Calculated properties

According to r2SCAN meta-GGA, Ag4SiGeS2Te4 (Cm) (1 + 1 superlattice) has a calculated energy gap of 0.29 eV.

According to BEEF-vdW, a sheet of GaTeSiAs (two layers, parallel, Te over Te) (remark: doubtful) has an electron affinity χ of 4.74 eV.

According to PET-OMat-S (machine-learned potential), ordered TiCoSi0.5Ge0.5 (Pmc21) ((4+4) SL) has a G_Hill of 82.54 GPa, a Young's modulus (Voigt–Reuss–Hill average) of 212.4 GPa, a Poisson's ratio νH in the Hill approximation of 0.286, a longitudinal sound speed in the polycrystalline material of 6.530 km/s, a shear sound speed (polycrystalline) of 3.572 km/s and a Debye characteristic temperature from elastic data of 498.7 K.

According to DFT-LDA, an isolated sheet of ordered GeSe0.5Te0.5 has a heat of formation of 0.00 eV per atom.

At the SevenNet-l3i5 (machine-learned potential) level, CaYPd4Si2P2 (Pmn21) ((2+2) SL) shows a compression modulus of 125 GPa.

According to PET-OMAD-S (machine-learned potential), Hf2Nb2C2SeS (P3m1) (2 + 2 superlattice) has a compression modulus of 176 GPa.

According to r2SCAN meta-GGA, CsKBa2Sb2 (P-6m2) (2 + 2 superlattice) has a volume of 40.9 Å³/atom.

According to DD-RSH-CAM, ZrGeO4 (I41/a) has a calculated energy gap of 6.99 eV.